First-principles data

Compound	Symmetry	System	Theory	Remark	Average electron effective mass [m₀]
rhombohedral LaFeO3	-	ε_biax = -1.5% in the (0001) plane	DFT (PBE)	-	1.38
sodium titanium oxide (Na2TiO3)	C2/c	-	DFT (PBE)	-	2.70
lead cadmium selenide (PbCdSe2)	R-3m	ε_biax = +1.5% in the (0001) plane	DFT (PBEsol)	doubtful: the gap is so narrow that the bands may be inverted	0.17
PbAl2HfO6	P4/mmm	-	revPBE	-	0.51
Ba2AgSb	Fm-3m	-0.5% biaxial strain in the (110) plane	DFT (PBE)	doubtful: the gap is so narrow that the bands may be inverted	0.15
moschelite (HgI)	I4/mmm	under an applied pressure of 1 GPa	LDA (VWN)	-	0.17
ScGe2SbS5	P3m1	ε_biax = +1% in the (0001) plane	rev-vdW-DF2	-	0.44
strontium aluminum titanium oxide (SrAl2TiO6)	P4/mmm	-	revTPSS	-	0.87
HfSiO4	Imm2	-	r2SCAN meta-GGA	-	0.65
potassium gold arsenide (K2AuAs)	Cmcm	ε_biax = -2% in the (001) plane	DFT (PBEsol)	-	0.29
lanthanum lutetium aluminum oxide (LaLuAl2O6)	I-42m	ε_biax = -0.75% in the (001) plane	DFT (PBE)	-	0.75
Zn6S5Se	P3m1	-	DFT (PBEsol)	-	0.16
strontium zirconium tin oxide (Sr3Zr2SnO9)	P4/mmm	keeping the Sr3Ti2SnO9 lattice	DFT (PBE)	-	0.50
strontium tin hafnium oxide (SrSnHf2O6)	P4/mmm	-	DFT (PBEsol)	doubtful	0.48
tungsten molybdenum selenide (WMo3Se8)	Pmm2	ε_biax = -1.5% in the (010) plane	GFN1-xTB (tight binding)	doubtful: it relaxed to a cell whose proportions differ from the given one's by over 8%	0.77
yttrium scandium indium nitride (YScInN3)	Pmmm	-	DFT (PBE)	-	0.34